When a t-ZrO2 (110) slab in vacuum (P42/nmc, 6 cation layers) (2 adsorbed H2O per face per 26 Å² surface unit cell, indices based on a 3.6 × 3.6 × 5.2 Å unit cell) is calculated with HSE06 on r2SCAN+rVV10 geometries (remark: this method missed its lab check; sensitive to the arrangement of H; the k-mesh can miss a band edge), the ionisation energy (from the bulk band edge, mean of both faces) is 6.81 eV. When an unsupported 6-cation-layer (001) slab cleaved from ferroelectric o-HfO2 (Pca21) (c is the polar axis, 2 O per 26 Å² exchanged for F on each surface (2 F per O), faces assigned from the as-cleaved polarization) is calculated with one-shot HSE06 on r2SCAN+rVV10 orbitals and geometries (remark: not checked against measurements; the film left that phase as it relaxed, and what it became depends on the search; the k-mesh can miss a band edge), the ionisation energy (polarization's positive face) is 8.49 eV, the ionisation energy (polarization's negative face) is 8.49 eV, the electron affinity (polarization's positive face) is 2.57 eV, the electron affinity (polarization's negative face) is 2.57 eV and the theoretical band gap (counting any surface states) is 5.91 eV. When an unsupported 5-cation-layer (111) slab cleaved from ferroelectric o-Hf0.5Zr0.5O2 (Pca21) (polarization along c, alternating Hf and Zr planes, 1 Cl⁻ adsorbed on the positive surface and as many H⁺ on the negative surface per 45 Å² cell) is calculated with r2SCAN+rVV10 (remark: not checked against measurements; sensitive to the arrangement of H; the k-mesh can miss a band edge), the ionisation energy (polarization's positive face) is 7.30 eV, the ionisation energy (polarization's negative face) is 5.87 eV, the electron affinity (polarization's positive face) is 3.33 eV, the electron affinity (polarization's negative face) is 1.89 eV and the theoretical band gap (counting any surface states) is 3.98 eV. When a free-standing (110) film of 4 cation layers cut from rutile (P42/mnm) SnO2 (2×1 cell, with 2 HCl taken up on each face per 43 Å² cell) is calculated with r2SCAN+rVV10 (remark: not checked against measurements; sensitive to the arrangement of H; the k-mesh can miss a band edge), the ionisation energy (mean of both faces) is 7.17 eV, the electron affinity (mean of both faces) is 6.02 eV and the theoretical band gap (counting any surface states) is 1.16 eV.